Computed values

PBEsol gives PuNTe (P4/nmm) (+2% biaxial strain in the (001) plane) a strain normal to the (001) plane of -2.313 %. r2SCAN predicts that ordered MnSn₀.₅Ge₀.₅ (I4mm, no. 107) (+2% equibiaxial strain in (001)) has a strain normal to the (001) plane of -1.399 %. HSE06 predicts that ordered In₀.₂Al₀.₈As₀.₈Sb₀.₂ (I4̄m2, no. 119) (+2.4% equibiaxial strain in (001)) has a strain normal to the (001) plane of -2.421 %. HSE06 predicts that Al₂GeSe (I4̄2d, no. 122) (-0.8% equibiaxial strain in (001)) has a strain normal to the (001) plane of 0.718 %.